Simulation summary

* rhombohedral AgCd2Ga [R3m]: r²SCAN density of states N(E) averaged over approximately EF ± 0.2 eV 0.284 states/eV per atom, average vF 10.37 10⁵ m/s
* tetragonal CaPb2SnTe4 [P4/mmm], +2.4% biaxial strain parallel to (001): r²SCAN wavenumber of the lowest-lying optical phonon at the Brillouin zone centre (negative if imaginary) -64.21 1/cm
* monoclinic CsRb2NbSe3Te [Cm], +2% [010] uniaxial strain: MS0 atomic volume 41.2 Å³ per atom
* monoclinic AgAuNi10 [C2/m]: PBEsol+SOC density of states N(E) averaged over approximately EF ± 0.4 eV 1.534 states/eV per atom, maximum site-projected spin moment 0.557 μ_B, maximum magnitude of the site-projected orbital moment 0.048 μ_B
* rhombohedral ordered Ba0.5Ca0.5S [R-3m], +0.8% biaxial strain parallel to (0001): PET-MAD-S 1.6 (machine-learned potential) atomic volume 28.2 Å³ per atom
* monoclinic V3GaO8 [Cm], -3.6% [010] uniaxial strain: optB88-vdW net magnetic moment μ 0.17 Bohr magnetons per atom
* zinc-blende MgTe: r²SCAN GH 13.77 GPa, Hill Young's modulus EH 36.86 GPa, elastic stiffness constant C11 48.92 GPa, elastic stiffness constant C12 32.40 GPa, elastic stiffness constant C44 19.40 GPa, Poisson's ratio (Hill) 0.338
* monoclinic Ag2ZnGeS3Te [Cm], in the unit cell of Ag2ZnSnS3Te: r²SCAN (remark: without LO-TO splitting) ω_max(Γ) 333 1/cm
* trigonal TiZrSSe3 [P3m1]: r2SCAN+D3(BJ) E_f -1.31 eV per atom
* trigonal SrMgCu2Zn2 [P-3m1]: DFT-LDA E_f -0.16 eV per atom
* trigonal PbP [P-3m1]: rev-vdW-DF2 theoretical density 8.092 g cm⁻³, average nearest-neighbor distance 2.797 angstrom, a 3.395 angstrom, lattice parameter c 9.791 angstrom, ⟨d⟩ from the Pb site to its 4 NNs 3.288 angstrom
* NbRhPb [F-43m]: RS-DDH theoretical bandgap 1.04 eV